Crystal, Space group, Theory, Remark, Energy of mixing from PbSe and CdSe in the Fm-3m structure [meV/atom]
CdPb3Se4, Pm-3m, PBE, doubtful: the cell and its end members may not have kept one structure, 34.48